Simulation summary

formula  symmetry  case  method  result  measured
TiSiSe4  P2  -  GGA-PBE  mean distance from the Se site to its 2 nearest neighbours 2.347 Å  -
SrHfO3  P4mm  10 GPa  GGA-PBE  calculated band gap 3.90 eV  SrHfO3 (cubic perovskite, Pm-3m) at ambient pressure: band gap = 6.1 eV
AlCdInO4  R3m  -  SevenNet-0 (machine-learned potential)  elastic constant C44 24.61 GPa; Poisson's ratio (Hill average) 0.390; longitudinal speed of sound in a polycrystal 5.701 km/s; transverse speed of sound in a polycrystal 2.426 km/s; elastic Debye temperature 349.6 K  -
ThV2H2  P6/mmm  -  r2SCAN+rVV10  density of states within about 0.2 eV of the Fermi level 0.848 states/eV per atom  -